| Formula | Space group | Method | E_form [eV atom⁻¹] | measured |
|---|---|---|---|---|
| CoNiB2 | P4/mmm | MACE-MPA-0 (machine-learned potential) | -0.10 | - |
| GdFe4Zn4Al4 | I4/mmm | PBE+U | -0.24 | - |
| SnPb3SSe2Te | Fmm2 | PET-OMat-S (machine-learned potential) | -0.47 | - |
| AuCu2AsSe4 | P-42m | DFT (PBE) | -0.07 | - |
| InGa₃Al₂As₆ (indium gallium aluminum arsenide) | P3m1 | MACE-MPA-0 (machine-learned potential) | -0.36 | - |
| α-manganese arsenide | P6₃/mmc | PET-OMat-S (machine-learned potential) | -0.25 | formation enthalpy = -14 kcal/mol (298 K) |
| BiIn₂GaS₆ (bismuth indium gallium sulfide) | R3 | SevenNet-0 (machine-learned potential) | -0.44 | - |
| intermetallic LuLaFe₄ | F-43m | DFT (PBEsol) | -0.01 | - |